At the RPBE//rev-vdW-DF2 level, the reaction ScCp2Cl(g) + 2 [AlCl3]2(g) + 7 H2(g) → Al3Sc(s) + AlCl(g) + 2 CpH(g) + 12 HCl(g) (remark: this method missed its lab check, putting depositions too far uphill) shows an electronic reaction energy of 15.82 eV, a reaction free energy with each gas at 1 bar (200 °C) of 12.08 eV, a reaction free energy with each gas at 1 bar (300 °C) of 11.30 eV and a reaction free energy with each gas at 1 bar (400 °C) of 10.54 eV.
According to rev-vdW-DF2, the reaction RuO4(g) + 1/3 (CH3)3CNH2(g) → Ru(s) + 4/3 CO2(g) + 1/3 NH3(g) + 4/3 H2O(g) (remark: this method missed its lab check, putting depositions too far uphill) has an electronic reaction energy of -4.63 eV, a reaction free energy with each gas at 1 bar (200 °C) of -5.80 eV, a reaction free energy with each gas at 1 bar (300 °C) of -6.05 eV and a reaction free energy with each gas at 1 bar (400 °C) of -6.29 eV.
According to rev-vdW-DF2, the reaction Ni(Me-amd)2(g) → Ni(s) + 2 CH3NC(CH3)NCH2(g) + H2(g) (Me-amd: N,N'-dimethylacetamidinate) (remark: this method missed its lab check, putting depositions too far uphill) has an electronic reaction energy of 1.84 eV, a reaction free energy with each gas at 1 bar (200 °C) of 0.12 eV, a reaction free energy with each gas at 1 bar (300 °C) of -0.17 eV and a reaction free energy with each gas at 1 bar (400 °C) of -0.46 eV.
According to RPBE//rev-vdW-DF2, the reaction Rh(Me-amd)(CO)2(g) + N2H4(g) → Rh(s) + 4 HCN(g) + 2 CO(g) + 9/2 H2(g) (Me-amd: N,N'-dimethylacetamidinate) (remark: this method missed its lab check, putting depositions too far uphill) has an electronic reaction energy of 6.41 eV, a reaction free energy with each gas at 1 bar (200 °C) of -0.51 eV, a reaction free energy with each gas at 1 bar (300 °C) of -1.67 eV and a reaction free energy with each gas at 1 bar (400 °C) of -2.84 eV.
According to rev-vdW-DF2, the reaction Co(EtCp)2(g) + AlH3(N(CH3)3)(g) → CoAl(s) + 3/4 CH2CHCCH(g) + 13/2 C2H4(g) + HCN(g) (remark: this method missed its lab check, putting depositions too far uphill) has an electronic reaction energy of 5.34 eV, a reaction free energy with each gas at 1 bar (200 °C) of 0.03 eV, a reaction free energy with each gas at 1 bar (300 °C) of -1.00 eV and a reaction free energy with each gas at 1 bar (400 °C) of -2.02 eV.
At the rev-vdW-DF2 level, the net ALD reaction W(C6H6)2(g) + 2 SiH4(g) → WSi2(s) + 4 H2(g) + 6 C2H2(g) (remark: this method missed its lab check, putting depositions too far uphill) shows an electronic reaction energy of 10.42 eV, a reaction free energy with each gas at 1 bar (200 °C) of 4.65 eV, a reaction free energy with each gas at 1 bar (300 °C) of 3.58 eV and a reaction free energy with each gas at 1 bar (400 °C) of 2.49 eV.
At the RPBE//rev-vdW-DF2 level, the reaction Nb(N(CH3)2)5(g) + 2 SiHCl3(g) → NbSi2(s) + 5 CH3NCH2(g) + 1/2 H2(g) + 6 HCl(g) (remark: this method missed its lab check, putting depositions too far uphill) shows an electronic reaction energy of 7.42 eV, a reaction free energy with each gas at 1 bar (200 °C) of 0.50 eV, a reaction free energy with each gas at 1 bar (300 °C) of -0.75 eV and a reaction free energy with each gas at 1 bar (400 °C) of -2.01 eV.
According to r²SCAN+rVV10//rev-vdW-DF2, the reaction of gaseous MoF5 with 13/2 SiH2Cl2(g) to give solid MoSi2, 13/4 SiCl4(g), 5/4 SiF4(g) and 13/2 H2(g) (remark: this method missed its lab check, putting depositions too far uphill) has an electronic reaction energy of -7.90 eV, a reaction free energy with each gas at 1 bar (200 °C) of -8.92 eV, a reaction free energy with each gas at 1 bar (300 °C) of -9.09 eV and a reaction free energy with each gas at 1 bar (400 °C) of -9.27 eV.
According to optB88-vdW//rev-vdW-DF2, the reaction TiF4(g) + 12 SiH2Cl2(g) → TiSi2(s) + 8 SiHCl3(g) + 2 SiF2(g) + 8 H2(g) (remark: this method missed its lab check, putting depositions too far uphill) has an electronic reaction energy of 1.68 eV, a reaction free energy with each gas at 1 bar (200 °C) of -0.95 eV, a reaction free energy with each gas at 1 bar (300 °C) of -1.41 eV and a reaction free energy with each gas at 1 bar (400 °C) of -1.89 eV.
According to rev-vdW-DF2, the reaction 3 Mo(C6H6)2(g) + SiH4(g) → Mo3Si(s) + 6 C6H6(g) + 2 H2(g) (remark: this method missed its lab check, putting depositions too far uphill) has an electronic reaction energy of -5.93 eV, a reaction free energy with each gas at 1 bar (200 °C) of -8.75 eV, a reaction free energy with each gas at 1 bar (300 °C) of -9.32 eV and a reaction free energy with each gas at 1 bar (400 °C) of -9.90 eV.
According to rev-vdW-DF2, the reaction Ti(C6H6)2(g) + Al(CH3)3(g) → TiAl(s) + 2 C6H6(g) + 3/4 C2H4(g) + 3/2 CH4(g) (remark: this method missed its lab check, putting depositions too far uphill) has an electronic reaction energy of -0.95 eV, a reaction free energy with each gas at 1 bar (200 °C) of -2.04 eV, a reaction free energy with each gas at 1 bar (300 °C) of -2.28 eV and a reaction free energy with each gas at 1 bar (400 °C) of -2.50 eV.
At the RPBE//rev-vdW-DF2 level, the reaction 1/2 [RhCl(PF3)2]2(g) + 4/3 AlH3(N(CH3)3)(g) → RhAl(s) + 1/3 AlCl3(g) + 4/3 N(CH3)3(g) + 2 PF3(g) + 2 H2(g) (remark: this method missed its lab check, putting depositions too far uphill) shows an electronic reaction energy of -2.46 eV, a reaction free energy with each gas at 1 bar (200 °C) of -5.20 eV, a reaction free energy with each gas at 1 bar (300 °C) of -5.72 eV and a reaction free energy with each gas at 1 bar (400 °C) of -6.23 eV.
At the optB88-vdW//rev-vdW-DF2 level, the reaction 6 Mo(s) + AlH3(N(CH3)3)(g) → 3 Mo2C(s) + AlN(s) + 6 H2(g) (remark: this method missed its lab check, putting depositions too far uphill) shows an electronic reaction energy of -3.39 eV, a reaction free energy with each gas at 1 bar (200 °C) of -7.07 eV, a reaction free energy with each gas at 1 bar (300 °C) of -7.61 eV and a reaction free energy with each gas at 1 bar (400 °C) of -8.17 eV.
According to RPBE//rev-vdW-DF2, the reaction 38/3 CuAl2(s) + Cu(P(CH3)3)Cp(g) → 8/3 Al4C3(s) + 41/3 CuAl(s) + AlP(s) + 7 H2(g) (remark: this method missed its lab check, putting depositions too far uphill) has an electronic reaction energy of -0.82 eV, a reaction free energy with each gas at 1 bar (200 °C) of -4.57 eV, a reaction free energy with each gas at 1 bar (300 °C) of -5.03 eV and a reaction free energy with each gas at 1 bar (400 °C) of -5.50 eV.
According to optB88-vdW//rev-vdW-DF2, the reaction WBr5(g) → W(s) + 5/2 Br2(g) (remark: this method missed its lab check, putting depositions too far uphill) has an electronic reaction energy of 3.35 eV, a reaction free energy with each gas at 1 bar (200 °C) of 2.45 eV, a reaction free energy with each gas at 1 bar (300 °C) of 2.27 eV and a reaction free energy with each gas at 1 bar (400 °C) of 2.10 eV.
At the r²SCAN+rVV10//rev-vdW-DF2 level, the reaction MoH2Cp2(g) + 20/3 O3(g) → Mo(s) + 10 CO2(g) + 6 H2(g) (remark: this method missed its lab check, putting depositions too far uphill) shows an electronic reaction energy of -51.64 eV, a reaction free energy with each gas at 1 bar (200 °C) of -57.23 eV, a reaction free energy with each gas at 1 bar (300 °C) of -58.28 eV and a reaction free energy with each gas at 1 bar (400 °C) of -59.33 eV.
At the r²SCAN+rVV10//rev-vdW-DF2 level, the reaction 2 Ru(chd)(CO)3(g) + 9 SiH2Cl2(g) → Ru2Si3(s) + 2 C6H6(g) + 6 SiHCl3(g) + 6 CO(g) + 8 H2(g) (chd: 1,3-cyclohexadiene) (remark: this method missed its lab check, putting depositions too far uphill) shows an electronic reaction energy of 1.86 eV, a reaction free energy with each gas at 1 bar (200 °C) of -5.44 eV, a reaction free energy with each gas at 1 bar (300 °C) of -6.75 eV and a reaction free energy with each gas at 1 bar (400 °C) of -8.06 eV.
At the r²SCAN+rVV10//rev-vdW-DF2 level, the reaction CoH(PF3)4(g) + 1/2 Si2H6(g) → CoSi(s) + 4 PF3(g) + 2 H2(g) (remark: this method missed its lab check, putting depositions too far uphill) shows an electronic reaction energy of 1.59 eV, a reaction free energy with each gas at 1 bar (200 °C) of -1.81 eV, a reaction free energy with each gas at 1 bar (300 °C) of -2.45 eV and a reaction free energy with each gas at 1 bar (400 °C) of -3.07 eV.
At the r²SCAN+rVV10//rev-vdW-DF2 level, the reaction NiCp(NO)(g) + 3 SiH2I2(g) → NiSi2(s) + SiI2(g) + 2 C2H2(g) + CO(g) + NH3(g) + 4 HI(g) (remark: this method missed its lab check, putting depositions too far uphill) shows an electronic reaction energy of 5.46 eV, a reaction free energy with each gas at 1 bar (200 °C) of 1.74 eV, a reaction free energy with each gas at 1 bar (300 °C) of 1.02 eV and a reaction free energy with each gas at 1 bar (400 °C) of 0.30 eV.
According to optB88-vdW//rev-vdW-DF2, the reaction 3 Rh(CH2CHCH2)3(g) + 8 SiH3Cl(g) → Rh3Si4(s) + 9 CH3CHCH2(g) + 4 SiCl2(g) + 15/2 H2(g) (remark: this method missed its lab check, putting depositions too far uphill) has an electronic reaction energy of -5.62 eV, a reaction free energy with each gas at 1 bar (200 °C) of -12.41 eV, a reaction free energy with each gas at 1 bar (300 °C) of -13.83 eV and a reaction free energy with each gas at 1 bar (400 °C) of -15.24 eV.
According to rev-vdW-DF2, the reaction 1/2 [IrCl3]2(g) + 1/2 SiH4(g) → Ir(s) + 1/2 SiHCl3(g) + 3/2 HCl(g) (remark: this method missed its lab check, putting depositions too far uphill) has an electronic reaction energy of -3.12 eV, a reaction free energy with each gas at 1 bar (200 °C) of -3.74 eV, a reaction free energy with each gas at 1 bar (300 °C) of -3.86 eV and a reaction free energy with each gas at 1 bar (400 °C) of -3.98 eV.
According to r²SCAN+rVV10//rev-vdW-DF2, the deposition reaction PtCl2(CO)2 + 2 SiH4 → PtSi + SiCl2 + 2 CO + 4 H2 (solid PtSi, all other species gaseous) (remark: this method missed its lab check, putting depositions too far uphill) has an electronic reaction energy of -0.29 eV, a reaction free energy with each gas at 1 bar (200 °C) of -2.93 eV, a reaction free energy with each gas at 1 bar (300 °C) of -3.43 eV and a reaction free energy with each gas at 1 bar (400 °C) of -3.93 eV.
At the optB88-vdW//rev-vdW-DF2 level, the reaction Cu(hfac)2(g) + 4 AlH3(N(CH3)3)(g) → CuAl2(s) + 2 AlH2(hfac)(g) + 4 N(CH3)3(g) + 4 H2(g) (hfac: hexafluoroacetylacetonate) (remark: this method missed its lab check, putting depositions too far uphill) shows an electronic reaction energy of -2.91 eV, a reaction free energy with each gas at 1 bar (200 °C) of -6.24 eV, a reaction free energy with each gas at 1 bar (300 °C) of -6.87 eV and a reaction free energy with each gas at 1 bar (400 °C) of -7.51 eV.
At the RPBE//rev-vdW-DF2 level, the reaction Ni(Me-amd)2(g) + 3 SiH2I2(g) → NiSi(s) + 2 CH3NC(CH3)NCH2(g) + 2 SiHI3(g) + 3 H2(g) (Me-amd: N,N'-dimethylacetamidinate) (remark: this method missed its lab check, putting depositions too far uphill) shows an electronic reaction energy of 0.61 eV, a reaction free energy with each gas at 1 bar (200 °C) of -1.51 eV, a reaction free energy with each gas at 1 bar (300 °C) of -1.87 eV and a reaction free energy with each gas at 1 bar (400 °C) of -2.24 eV.